When TaNb₂W₄Ru (R3̄m, no. 166) is calculated with HSE06 (remark: without LO-TO splitting), the maximum zone-center phonon frequency (no LO-TO splitting) is 248 1/cm. We ran EAM (force field) on Co₂PtNi₃ (R3̄m, no. 166) (remark: without LO-TO splitting) and found that its maximum zone-center phonon frequency (no LO-TO splitting) is 307 1/cm.